First-principles data

## monoclinic HfO₂ (#14), copper substitutional on hafnium (CuHf), charge -1, spin 1, about C1 symmetry, nucleus: O with 3 Hf at 2.11 to 2.21 Å and 1 Cu at 2.31 Å, 2.31 Å from the atom with the most spin
DFT-HSE06 results
remark: the ground state is unsure
a_iso(¹⁷O): -11.7 MHz
electron–nuclear dipolar coupling constant T for ¹⁷O (A∥ = A_iso + 2T): -5.37 MHz
oxygen-17 quadrupole coupling constant (QCC): -1.32 MHz
electric field gradient asymmetry parameter: 0.41
net spin within the atom's Voronoi cell: 0.057 electrons
net s-electron spin within the atom's projector augmented-wave sphere: 0.003 electrons

## alpha-quartz SiO₂ (#154), vanadium substitutional on silicon, charge 0, spin 1/2, about C2 symmetry, nucleus: O with 2 Si at 1.61 Å, 3.99 Å from the atom with the most spin, mean of 2 alike
r2SCAN on HSE06 geometries results
remark: in a test radical the isotropic part was over 25% off the all-electron value
a_iso(¹⁷O): -0.20 MHz
electron–nuclear dipolar coupling constant T for ¹⁷O (A∥ = A_iso + 2T): -0.17 MHz